According to ωB97M-V//ωB97X-D3(BJ), gaseous SnMe2(NCO) (name: (isocyanato)dimethyltin) (remark: not checked against measurements) has an adiabatic electron affinity of 2.44 eV. At the ωB97M-V//ωB97X-D3(BJ) level, gaseous CH3CHC(O)CH3 (remark: not checked against measurements) shows an adiabatic electron affinity of 1.46 eV. At the ωB97M-V//ωB97X-D3(BJ) level, gaseous GeF3(PH3) (name: trifluoro(phosphine)germanium) (remark: not checked against measurements) shows an adiabatic electron affinity (the anion is in loosely held pieces) of 3.82 eV. According to PBE0-D3(BJ)//ωB97X-D3(BJ), gaseous ZnCpMe (name: (cyclopentadienyl)(methyl)zinc) (remark: not checked against measurements; the ion is at best metastable) has an adiabatic electron affinity (the anion is rearranged) of -0.14 eV and an anion vertical detachment energy (the anion is rearranged) of 0.87 eV. According to ωB97M-V//ωB97X-D3(BJ), gaseous ZnMe2(NCMe) (name: (acetonitrile)dimethylzinc) (remark: not checked against measurements; the ion is at best metastable; a dipole-bound anion wouldn't show in this basis) has an adiabatic electron affinity of -0.16 eV. At the r²SCAN-D4//ωB97X-D3(BJ) level, gaseous NbO(OH) (name: hydroxooxoniobium) (remark: not checked against measurements; a ground state's spin is unsure) shows an adiabatic electron affinity of 1.06 eV and an anion vertical detachment energy of 1.24 eV. At the ωB97M-V//ωB97X-D3(BJ) level, gaseous SiMe(NC4H8) (name: methyl(pyrrolidino)silicon) (remark: not checked against measurements; more diffuse functions might bind the anion more; the ion is at best metastable) shows an adiabatic electron affinity of -0.22 eV and an anion vertical detachment energy of 0.08 eV. According to ωB97M-V//ωB97X-D3(BJ), gaseous YCl2(OH2) (name: aquadichloroyttrium) (remark: not checked against measurements) has an adiabatic electron affinity (the anion is in loosely held pieces) of 0.98 eV. At the CCSD(T)//ωB97X-D3(BJ) level, gaseous InCp (name: (cyclopentadienyl)indium) (remark: not checked against measurements; more diffuse functions might bind the anion more; the ion is at best metastable) shows an adiabatic electron affinity (the anion is rearranged) of -0.23 eV and an anion vertical detachment energy (the anion is rearranged) of 0.15 eV. At the r²SCAN-D4//ωB97X-D3(BJ) level, gaseous HfF4(NH3) (name: amminetetrafluorohafnium) (remark: not checked against measurements; the ion is at best metastable; a dipole-bound anion wouldn't show in this basis) shows an adiabatic electron affinity (the anion is in loosely held pieces) of -0.31 eV. At the CCSD(T)//ωB97X-D3(BJ) level, gaseous CrO (name: chromium monoxide) (remark: not checked against measurements; a ground state's spin is unsure) shows an adiabatic electron affinity of 1.15 eV. According to ωB97M-V//ωB97X-D3(BJ), gaseous CH2CHCHCH (remark: not checked against measurements) has an adiabatic electron affinity of 1.14 eV. At the ωB97M-V//ωB97X-D3(BJ) level, gaseous Fe(PF3)3 (name: tris(trifluorophosphine)iron) (remark: not checked against measurements; a ground state's spin is unsure) shows an adiabatic electron affinity of 1.82 eV and an anion vertical detachment energy of 2.10 eV. According to CCSD(T)//ωB97X-D3(BJ), gaseous tBuI (name: tert-butyl iodide) (remark: not checked against measurements) has an adiabatic electron affinity (the anion is in loosely held pieces) of 0.84 eV and an anion vertical detachment energy (the anion is in loosely held pieces) of 3.15 eV. At the PBE0-D3(BJ)//ωB97X-D3(BJ) level, gaseous AlMe2Et (name: ethyldimethylaluminium) (remark: not checked against measurements; the ion is at best metastable) shows an adiabatic electron affinity of 0.02 eV and an anion vertical detachment energy of 0.73 eV. According to r²SCAN-D4//ωB97X-D3(BJ), gaseous Ga(NHMe)3 (name: tris(methylamido)gallium) (remark: not checked against measurements; the ion is at best metastable) has an adiabatic electron affinity of 0.01 eV and an anion vertical detachment energy of 0.65 eV. According to r²SCAN-D4//ωB97X-D3(BJ), gaseous Al(iPr)3 (name: triisopropylaluminium) (remark: not checked against measurements) has an adiabatic electron affinity of 0.41 eV and an anion vertical detachment energy of 1.04 eV. At the B2GP-PLYP-D3(BJ)//ωB97X-D3(BJ) level, gaseous SnH3(SiMe3) (name: trihydrido(trimethylsilyl)tin) (remark: not checked against measurements; the ion is at best metastable) shows an adiabatic electron affinity of -0.47 eV and an anion vertical detachment energy of 0.80 eV. According to B2GP-PLYP-D3(BJ)//ωB97X-D3(BJ), gaseous OsCp (name: (cyclopentadienyl)osmium) (remark: not checked against measurements; a structure keeps a stray imaginary mode; a ground state's spin is unsure) has an adiabatic electron affinity of 0.74 eV. At the ωB97M-V//ωB97X-D3(BJ) level, gaseous Fe(CO)2(NO) (name: dicarbonyl(nitrosyl)iron) (remark: not checked against measurements; spin-contaminated; a ground state's spin is unsure) shows an adiabatic electron affinity of 1.66 eV. At the ωB97M-V//ωB97X-D3(BJ) level, gaseous IrCp(CO)(SMe2) (name: carbonyl(cyclopentadienyl)(dimethyl sulfide)iridium) (remark: not checked against measurements; the ion is at best metastable; a dipole-bound anion wouldn't show in this basis) shows an adiabatic electron affinity (the anion is in loosely held pieces) of -0.16 eV. According to ωB97M-V//ωB97X-D3(BJ), gaseous SnH(thf) (name: hydrido(tetrahydrofuran)tin) (remark: not checked against measurements) has an adiabatic electron affinity (the anion is in loosely held pieces) of 0.83 eV. At the CCSD(T)//ωB97X-D3(BJ) level, gaseous CH2ClI (name: chloroiodomethane) (remark: not checked against measurements) shows an adiabatic electron affinity (the anion is in loosely held pieces) of 1.16 eV and an anion vertical detachment energy (the anion is in loosely held pieces) of 3.22 eV. According to PBE0-D3(BJ)//ωB97X-D3(BJ), gaseous ZnEt2(AsH3) (name: (arsine)diethylzinc) (remark: not checked against measurements; the ion is at best metastable) has an adiabatic electron affinity of -0.14 eV and an anion vertical detachment energy of 1.16 eV.